Computed values

Crystal  Space group  Case  Method  Remark  Result
Zr2PtPdGa2  P-6m2  -  PBEsol  -  energy of formation -0.87 eV/atom
Cu$_{5}$AgSe  P4/mmm, no. 123  -  HSE06  -  density of states within about 0.2 eV of the Fermi level 0.207 states/eV per atom
FePt$_{6}$Cu  P4/mmm, no. 123  -  LDA  -  bulk modulus 280 GPa
BaMgAg  P4/nmm, no. 129  -  PBEsol  -  calculated band gap 0.00 eV
ordered In$_{0.125}$Ga$_{0.375}$Al$_{0.5}$N  P3m1, no. 156  +2.25% [0001] uniaxial strain  PBEsol  -  mean electron mass 0.27 m_e
MnPtSe$_{4}$  C2/m, no. 12  -  BEEF-vdW  doubtful: it relaxed to a cell whose proportions differ from the given one's by over 8%  energy of formation -0.39 eV/atom
NiGe$_{2}$SeTe$_{2}$  I4/mmm, no. 139  keeping the SnGe$_{2}$SeTe$_{2}$ lattice  r2SCAN  -  mean distance to the nearest neighbour 2.545 Å; mean distance from the Ni site to its 6 nearest neighbours 2.847 Å
ordered In$_{0.25}$Ga$_{0.25}$Al$_{0.5}$P$_{0.5}$Sb$_{0.25}$As$_{0.25}$  Cm, no. 8  -2% (010) biaxial strain  PET-OMat-S+D3(BJ) (machine-learned potential)  -  volume 23.6 Å³/atom
Ta6PdPt  Pm-3  -  LDA  doubtful: it includes the strain energy of another functional's geometry  energy of formation -0.29 eV/atom
Co$_{8}$Fe$_{4}$AlSi$_{3}$  Pm$\bar{3}$m, no. 221  -3% (001) biaxial strain  PET-OMat-S (machine-learned potential)  -  energy relative to the unstrained cell 9.807 meV/atom; mean in-plane stress, positive in tension -4.225 GPa
CrWO$_{3}$  R$\bar{3}$c, no. 167  -  PBEsol+SOC  -  calculated band gap 0.00 eV
AgCd2InSe4  I-42m  -  HSE12s  -  calculated band gap 1.32 eV
RbScS$_{2}$  P6$_{3}$/mmc, no. 194  -  r²SCAN+D3(BJ)+SOC  -  hole mass (harmonic mean over directions) 0.647 m_e
Ti$_{2}$MoGe$_{6}$  C222, no. 21  -  r2SCAN  -  lattice constant a 4.891 Å; lattice constant b 8.488 Å; lattice constant c 6.709 Å; density 7.482 g/cm³; mean distance to the nearest neighbour 2.634 Å; shortest distance from Mo to its first shell of neighbours 2.649 Å
LaYbH$_{2}$O$_{4}$  Pm, no. 6  -1.6% (100) biaxial strain  HSE06+BSE  -  reflectance at 589 nm 11.32 %; refractive index at 589 nm 2.014
Ti2Re2S3Te5  P3m1  -  r²SCAN+rVV10  -  volume 23.4 Å³/atom